First-principles data

Formula	Case	Method	Remark	Result
AlH3(N(CH3)3) adsorbed on Al-terminated RuAl(100) precovered with 1.9 chd per nm²	1.61 nm² cell, chd: 1,3-cyclohexadiene	optB88-vdW//rev-vdW-DF2	the same calculation in rev-vdW-DF2 missed its lab check on clean surfaces	adsorption energy E_ads (negative = bound) -2.32 eV
chd adsorbed on Ru(0001) precovered with 0.6 cymene per nm²	1.59 nm² cell, chd: 1,3-cyclohexadiene, cymene: p-cymene	rev-vdW-DF2	this method missed its lab check on clean surfaces	adsorption energy E_ads (negative = bound) -2.17 eV
Rh(C5H7O2)(CO)₂ adsorbed on Rh(211) with 7.9 preadsorbed O per nm²	1.78 nm² cell, acac: acetylacetonate	r2SCAN+rVV10//rev-vdW-DF2	the same calculation in rev-vdW-DF2 missed its lab check on clean surfaces; the surface itself rearranges; the slab's lower magnetic state isn't used	adsorption energy E_ads (negative = bound) -2.02 eV
Mo(C₆H₆)₂* on CO-precovered Mo(110), 9.1 CO nm⁻²	1.75 nm² of surface per periodic cell	rev-vdW-DF2	this method missed its lab check on clean surfaces; the program warned about an electronic state	adsorption energy E_ads (negative = bound) -2.27 eV; adsorption energy difference from the bare surface (positive if weaker) -0.26 eV
Co(iPr-dad)2 adsorbed on Co/Si-terminated CoSi(100) precovered with 0.6 iPr-dad per nm²	1.56 nm² cell, iPr-dad: 1,4-diisopropyl-1,4-diazabutadiene	optB88-vdW//rev-vdW-DF2	the same calculation in rev-vdW-DF2 missed its lab check on clean surfaces	adsorption energy E_ads (negative = bound) -2.25 eV; adsorption energy difference from the bare surface (positive if weaker) 0.03 eV